Calculated properties

[PBE] SnSi2 [P3m1], on the lattice of GeSi2: density of states within about 0.2 eV of the Fermi energy = 0.083 states/eV per atom
[PBE] Co2PtNi [Cmmm]: density of states within about 0.2 eV of the Fermi energy = 1.060 states/eV per atom, mean Fermi velocity ⟨v_F⟩ = 3.293 10⁵ m/s, spin polarization near the Fermi level = -67.80 %, max. atomic spin moment m_s = 1.730 μB
[r2SCAN] TaNbN2 [Pmm2], +2% biaxial strain in the (010) plane (remark: doubtful): density of states within about 0.2 eV of the Fermi energy = 0.037 states/eV per atom
[vdW-DF2] HfTi3 [Imm2]: density of states within about 0.2 eV of the Fermi energy = 1.151 states/eV per atom, mean Fermi velocity ⟨v_F⟩ = 2.501 10⁵ m/s
[PBE] cubic double perovskite CoPb2TeO6 (remark: not the ground state; doubtful): density of states within about 0.2 eV of the Fermi energy = 0.728 states/eV per atom
[PBE] SrHfPt2Ga2 [Imm2], at 0.5 GPa: density of states within about 0.2 eV of the Fermi energy = 0.585 states/eV per atom
[r2SCAN] Cu2SiP2 [Pmmm], at 10 GPa: density of states within about 0.2 eV of the Fermi energy = 0.339 states/eV per atom
[LDA] Ti2CO [R-3m], +2% biaxial strain in the (11-20) plane: density of states within about 0.2 eV of the Fermi energy = 0.423 states/eV per atom
[r2SCAN] ScAlCO [R3m], at 20 GPa (remark: doubtful): density of states within about 0.2 eV of the Fermi energy = 0.043 states/eV per atom
[LDA] Ru3Pt [Pm-3m], on the lattice of Fe3Pt: density of states within about 0.2 eV of the Fermi energy = 0.824 states/eV per atom, mean Fermi velocity ⟨v_F⟩ = 6.928 10⁵ m/s
[r2SCAN+rVV10] Fe2PCl [P4mm], -2% uniaxial strain along [110]: density of states within about 0.2 eV of the Fermi energy = 0.495 states/eV per atom, mean Fermi velocity ⟨v_F⟩ = 3.254 10⁵ m/s, spin polarization near the Fermi level = 8.77 %, max. atomic spin moment m_s = 2.559 μB
[optB88-vdW] Mn2AsP2 [P63/mmc], +2.25% biaxial strain in the (11-20) plane, other dimensions held: density of states within about 0.2 eV of the Fermi energy = 0.740 states/eV per atom
[PBEsol] MgAg2 [Immm]: density of states within about 0.2 eV of the Fermi energy = 0.300 states/eV per atom, mean Fermi velocity ⟨v_F⟩ = 12.26 10⁵ m/s
[PBE+D3] CuSe [P4/nmm], +2.4% biaxial strain in the (001) plane, other dimensions held: density of states within about 0.2 eV of the Fermi energy = 0.760 states/eV per atom, strain energy = 6.780 meV atom⁻¹, avg. in-plane stress (+ = tension) = 2.270 GPa
[PBE] RuNiAl2 [P4/mmm]: density of states within about 0.2 eV of the Fermi energy = 0.351 states/eV per atom, mean Fermi velocity ⟨v_F⟩ = 5.305 10⁵ m/s, modulus of rigidity (Hill average) = 100.9 GPa, modulus of elasticity (Hill average) = 254.3 GPa, elastic tensor component C11 = 283.2 GPa, elastic tensor component C12 = 128.9 GPa
[rev-vdW-DF2] GeSiCSn [Pmm2], at 8 GPa: density of states within about 0.2 eV of the Fermi energy = 0.248 states/eV per atom, mean Fermi velocity ⟨v_F⟩ = 8.873 10⁵ m/s